Computed values

1. tetragonal CoCdO3 [P4/mmm], under 2 GPa: GGA-PBEsol DOS within ~0.2 eV of EF 0.594 states/eV per atom, spin polarization near EF -72.94 %, max. atomic spin moment ms 1.655 μ_B